DFT results

## MoAsP [Pmn21]
HSE12s results
mixing enthalpy with respect to P-6m2 MoAs2 and P-6m2 MoP2: 10.02 meV per atom

## Mo4As7P [P3m1]
HSE06 results
remark: doubtful: it includes the strain energy of another functional's geometry
mixing enthalpy with respect to P-6m2 MoAs2 and P-6m2 MoP2: 6.985 meV per atom